Pb substitutional at the Te site of freestanding single-layer 2H-MoTe2 by dielectric-dependent range-separated hybrid r2SCAN (remark: the defect holds the carrier little better than the perfect sheet does; such values missed their lab check) => charge-state transition level (-1/-2) referenced to the VBM 1.92 eV, charge-state transition level (-1/-2) under the CBM -0.02 eV, (-1/-2) charge transition level relative to the vacuum level -3.48 eV
B-diniobium pentoxide, Ir_{Nb} by DFT-HSE06 => d_NN(Ir–O) at q = +4 1.76 Å, off-center displacement of Ir (charge state +4) 0.26 Å, d_NN(Ir–O) at q = +3 1.76 Å, off-center displacement of Ir (charge state +3) 0.24 Å, d_NN(Ir–O) at q = +2 1.78 Å, off-center displacement of Ir (charge state +2) 0.21 Å
gas-phase dissociative ionization e⁻ + SiMe3(CF3) → SiMe3 + CF3⁺ + 2 e⁻ by CCSD(T)//ωB97X-D3(BJ) (remark: not checked against measurements) => E_th (thermochemical, 0 K) 13.09 eV
amorphous In-Zn oxide (In:Zn = 2:1), In atom (neighbours O at 2.11, 2.12, 2.21 and 2.22 Å; H at 1.79 Å; nearest metal In at 3.24 Å; 1.79 Å from the defect) at an O vacancy holding two H (charge +2; as one H on metal and a hydroxyl; the missing O was bonded to 4 In; nearest metals In at 1.9 Å, In at 2.4 Å, In at 2.5 Å, In at 2.9 Å and Zn at 3.5 Å) by r2SCAN ΔSCF (remark: not checked against measurements; a learned potential made the glass; without the cell's charged background, about 0.2 eV higher per unit of positive charge) => In 3d binding energy relative to the average for indium in the defect-free film 0.27 eV
hydroxylated monoclinic HfO2(-111) with terminal and bridging OH densities of 2.3 and 2.3 nm⁻² respectively, band of the bend of OH bonded to two Hf (the lower in wavenumber of 2 such; 2 modes per cell) at the reacting site before the step O-H* + MoOCl4 → O-MoOCl3* + HCl, 1.3 nm² supercell by DFT-PBEsol (remark: such values missed their lab check in r2SCAN+rVV10; other bonds also changed, which the equation doesn't show) => intensity-weighted band centre (harmonic) 1015 cm-1
amorphous In-Zn-O with In:Zn = 1:2, In atom (bonded to 6 O; 3.70 Å from the defect) at interstitial H (charge +1; as a hydroxyl; nearest metals In at 2.5 Å, In at 2.5 Å, In at 2.6 Å, In at 2.7 Å and In at 3.5 Å) by HSE06 on r2SCAN geometries (remark: such values missed their lab check, which had only other elements; a learned potential made the glass; includes a lasting rearrangement of the glass) => quadrupole coupling constant C_Q of ¹¹⁵In 186 MHz
ordered In0.25Al0.75As (P-43m), Ba_{In}, ordered alloy by DD-RSH-CAM (remark: a charge may not be stable; this method missed its lab check) => q_max (stable charge states) 2 e
alpha-quartz GeO2 (P3121), Si on Ge's site next to Y on Ge's site, charge -1, atom: Si with 4 O at 1.58 to 1.65 Å, part of the defect by PBEsol ΔSCF on r2SCAN geometries (remark: such values missed their lab check; the frozen core may make Si's shifts 10 to 20% too large) => Si 2p XPS chemical shift vs. Si on the Ge site (q = 0) -1.16 eV
Ag (metallic silver) (Fm-3m), free-standing (111) slab, 0.71 nm thick,, 3 atomic planes, ordered array of 6.9 O adatoms per nm² on the upper surface, at 300 K, current flow in the [10-1] direction by DFT-r2SCAN (remark: not checked against measurements; magnetic here, unlike the bulk, perhaps spuriously) => width-normalized ballistic conductance 4.64 G₀/nm, ballistic conductance per unit cross-sectional area 0.505 ×10¹⁵ S/m², area-normalized ballistic conductance relative to bulk 0.557, conductivity relative to bulk at the same constant relaxation time 0.320, relative contribution of the majority spin channel to the total ballistic conductance 54 %, fraction of the adsorbate-free film's ballistic conductance along the same lattice direction 0.528
zircon-type hafnium(IV) silicate, Si_{Hf}-Si_{Hf} associate, charge +2, C1 symmetry, local vibrational mode: the 2nd highest of 4 found about its light atoms, in a phonon gap by PBEsol at r2SCAN's lattice (remark: its lab check passed, but had no case like this; further local modes may be missing) => harmonic frequency ω 711 cm-1
AlCl overlayer on Al-terminated D023-ZrAl3(110), 1.47 nm² surface supercell by r2SCAN+rVV10//rev-vdW-DF2 (remark: not checked against measurements) => average adsorption energy per adsorbate at a coverage of 9.5 nm⁻² (negative if bound) -2.31 eV
MoF2 adsorbed on Mo/Si-terminated tetragonal MoSi2(110) by optB88-vdW//rev-vdW-DF2 (remark: the same calculation in rev-vdW-DF2 missed its lab check) => E_form (ref. Mo(s), HF(g), H2(g)) -1.57 eV